First-principles data

According to DFT (PBEsol), the point defect Va_Cr (q = 0) (site 1 of 2) in tetragonal SrYCr₂O₈ [I4̄m2, #119] (36-atom simulation cell) has a mean outward shift of the defect site's first shell of neighbours of 0.205 Å and a largest shift of a host atom of 1.101 Å.

At the SCAN+rVV10 level, tetragonal MgSc₂Sn₂ [P4/mbm, #127] (remark: doubtful: it includes the strain energy of another functional's geometry) shows an energy of formation of -0.63 eV/atom.

According to vdW-DF2, a (100)-oriented surface of tetragonal Ga₅As₄Sb [I4̄, #82] (18.2 Å thin film) has an electron affinity of 3.98 eV.

At the DFT (PBEsol) level, the point defect Zn_Pd in hexagonal BaPd₃Ga₂ [P6/mmm, #191] (1/18 substitution) shows a substitution energy of 1.45 eV.

At the Hartree-Fock level, InGaSb2 [I-42d] shows a computed widest gap near the Fermi level of 5.848 eV and a computed gap between filled and empty levels of 5.848 eV. Experimentally, Ga0.5In0.5Sb (alloy, F-43m) has a band gap of 0.34 eV.

At the r2SCAN meta-GGA level, the point defect Brᵢ (q = 0) in trigonal TlGeSbBr₆ [P312, #149] (27-atom cell, μi = μi(pure element)) shows a defect formation energy of 0.73 eV.

According to HSE06 hybrid DFT, a (100)-oriented surface of tetragonal Y₅PtS₄ [I4/mmm, #139] (5.9 Å thin film) has a computed band gap of 0.00 eV.

According to DFT-LDA, the point defect Ir_Ti (3-fold site) in rhombohedral Ti₈C₅ [R3̄m, #166] (1/16 substitution) (remark: doubtful: it includes the strain energy of another functional's geometry) has a substitution energy of 0.73 eV.